1. HfZrO<sub>4</sub> (Pc), W<sub>Hf</sub>–V<sub>O</sub> complex, polar orthorhombic phase, Hf and Zr in alternate (001) planes, charge +3, spin 1/2, on the O site with 2 Hf and 2 Zr at a mean 2.19 Å, about C1 symmetry, nucleus: Zr with 7 O at 2.03 to 2.32 Å, 3.4 Å from the atom with the most spin: PBEsol on HSE06 geometries (remark: hardly checked against measurements for such a metal; the isotropic part is numerically unsure by about 3 MHz; the isotropic part lacks core polarization) isotropic ⁹¹Zr hyperfine coupling a -29.4 MHz
2. baddeleyite (ZrO<sub>2</sub>), point defect Ba<sub>Zr</sub>, charge -1, spin 1/2, about C1 symmetry, nucleus: Zr with 7 O at 2.02 to 2.35 Å, 2.14 Å from the atom with the most spin: HSE (remark: this charge is never the stable one; the isotropic part is numerically unsure by about 3 MHz; the isotropic part lacks core polarization) isotropic ⁹¹Zr hyperfine coupling a 0.40 MHz
3. monoclinic HfO<sub>2</sub>, Lu<sub>Hf</sub>–Zr<sub>Hf</sub> complex, charge 0, spin 1/2, about C1 symmetry, nucleus: Zr with 7 O at 2.01 to 2.27 Å, part of the defect, 3.8 Å from the atom with the most spin: r2SCAN on HSE06 geometries (remark: the isotropic part is numerically unsure by about 3 MHz; the isotropic part lacks core polarization; in a test radical the isotropic part was over 25% off the all-electron value) isotropic ⁹¹Zr hyperfine coupling a 0.70 MHz
4. zircon (ZrSiO<sub>4</sub>), point defect Y<sub>Zr</sub>, charge 0, spin 1/2, about C1 symmetry, nucleus: Zr with 8 O at 2.06 to 2.31 Å, 2.13 Å from the atom with the most spin: DD-PBE0 on HSE06 geometries (remark: the defect's images may have set the spin's place; the isotropic part is numerically unsure by about 3 MHz; the isotropic part lacks core polarization) isotropic ⁹¹Zr hyperfine coupling a 11.0 MHz